Computed values

Crystal, System, Method, Remark, Initial-state O 1s binding-energy shift (relative to its element's mean in the defect-free film) [eV], Initial-state O 1s binding-energy shift (relative to the same atom without the defect) [eV]
"a-InGaZnO₄ (low density, 5.24 g/cc)", "O atom (bonded to 2 In and 1 Ga; to 1 In, 1 Ga and 1 Zn without the defect; 3.19 Å from the defect) at an O vacancy (charge +2; the missing O was bonded to 2 In and 2 Zn; nearest metals In at 2.0 Å, Zn at 2.2 Å, Zn at 2.3 Å, Ga at 3.4 Å and Ga at 3.8 Å)", r2SCAN meta-GGA, "not checked against measurements; a learned potential made the glass; includes a lasting rearrangement of the glass; without the cell's charged background, about 0.2 eV higher per unit of positive charge; with the core hole its sign may differ", 0.01, 0.42